At the PBE+D3(BJ) level, rhombohedral ordered Mo0.25W0.75S2 (R3m) (-2.25% biaxial strain parallel to (0001), zero out-of-plane strain) shows a lowest zone-center optical phonon frequency (negative if imaginary) of 138.5 cm⁻¹, an average ε∞ of 12.12 and a direction-averaged n(0) of 3.481. According to GFN1-xTB (tight binding), orthorhombic ordered Ge0.375Si0.625 (Amm2) has a lowest zone-center optical phonon frequency (negative if imaginary) of 65.80 cm⁻¹.